DFT results

[RPA@r2SCAN] ordered Sc0.2In0.8N (I4/m, no. 87): ΔHf = -0.30 eV per atom
[DFT (r2SCAN)] BrCl3F4K2Ti2 (I4mm, no. 107): ΔHf = -2.77 eV per atom
[PET-OMAD-S (machine-learned potential)] AlPt2Ti (Fm-3m, no. 225): ΔHf = -0.92 eV per atom
[DFT-PBEsol] AsIn3P2 (P3m1, no. 156): ΔHf = -0.19 eV per atom